First-principles data

[r²SCAN] Ti4Ni15Pd (space group P4/mmm): magnetic moment per atom = 0.10 μB per atom
[r²SCAN] MoNi14Cu (space group P4/mmm): magnetic moment per atom = 0.46 μB per atom
[r²SCAN] BaMnSi2S6 (space group C2/c): magnetic moment per atom = 0.00 μB per atom
[r²SCAN+U] RbVBP2O8(OH) (space group P21/c): magnetic moment per atom = 0.13 μB per atom
[r²SCAN] FeTi3S6 (space group P-31c): magnetic moment per atom = 0.00 μB per atom; vs experimental value: FeTi3S6 (phase not stated): saturation moment per atom = 0.21 μB (saturation moment, per intercalated metal atom)
[r²SCAN] NbCoNi4 (space group F-43m): magnetic moment per atom = 0.35 μB per atom
[r²SCAN] Na4OsO5 (space group I4): magnetic moment per atom = 0.20 μB per atom
[r²SCAN] Mn20Si12C (space group P2/m): magnetic moment per atom = 1.61 μB per atom
[r²SCAN+U] LaCrO4 (space group P21/c): magnetic moment per atom = 0.17 μB per atom
[r²SCAN+U] Li2Fe(SO4)2 (space group P21/c): magnetic moment per atom = 0.00 μB per atom
[r²SCAN+rVV10] Cs2RhBr2Cl4 (space group I4/mmm): magnetic moment per atom = 0.11 μB per atom
[r²SCAN+rVV10] Eu3Bi4S9 (space group Pnma): magnetic moment per atom = 1.30 μB per atom
[r²SCAN] TiMn2As4 (space group C2/m): magnetic moment per atom = 0.00 μB per atom
[r²SCAN] Sr3Ca3Ga4 (space group Amm2): magnetic moment per atom = 0.03 μB per atom
[r²SCAN] MgCoIn2 (space group Cmcm): magnetic moment per atom = 0.25 μB per atom
[r²SCAN+U] PuVO3 (space group P21/c): magnetic moment per atom = 0.00 μB per atom
[r²SCAN+U] AgCuFeF6 (space group C2/c): magnetic moment per atom = 0.00 μB per atom
[r²SCAN+U] KCeO2 (space group R-3m): magnetic moment per atom = 0.00 μB per atom
[r²SCAN+rVV10] Sr6Sb2AsSe (space group P21/c): magnetic moment per atom = 0.10 μB per atom
[r²SCAN] Sc8FeCo2 (space group C2/m): magnetic moment per atom = 0.00 μB per atom
[r²SCAN] LaFeAs2 (space group Pmma): magnetic moment per atom = 0.00 μB per atom
[r²SCAN] VRu2Rh (space group P4/mmm): magnetic moment per atom = 0.00 μB per atom
[r²SCAN] Ni6SbAs (space group P4/mmm): magnetic moment per atom = 0.13 μB per atom
[r²SCAN] Nb2Mn3Ir (space group P63/mmc): magnetic moment per atom = 0.00 μB per atom